Pb4CGe3 (Amm2) by MACE-MPA-0 (machine-learned potential) → frequency of the lowest Γ-point optical mode (negative values denote imaginary frequencies) 28.93 1/cm
InIr (Pm-3m), +3% biaxial strain in the (001) plane, other dimensions held by DFT (PBE) → frequency of the lowest Γ-point optical mode (negative values denote imaginary frequencies) 123.4 1/cm
AuNi3 (Pm-3m) by DFT (PBEsol) → frequency of the lowest Γ-point optical mode (negative values denote imaginary frequencies) 142.8 1/cm
1T-NbSe2, -2% biaxial strain in the (0001) plane by rev-vdW-DF2 → frequency of the lowest Γ-point optical mode (negative values denote imaginary frequencies) 145.5 1/cm